First-principles data

According to DFT-HSE06, As on Ga's site with added H near the interface of Al2O3 on cation-terminated In0.5Ga0.5As(001) (9.3 Å into the In0.5Ga0.5As from interface 2, the lower cation-terminated (001) face of In0.5Ga0.5As against Al2O3) (remark: one site in one model; shallow levels aren't counted; the passivant doesn't stay bonded at the defect) has a stable charge state across the In0.5Ga0.5As band gap of 1 e.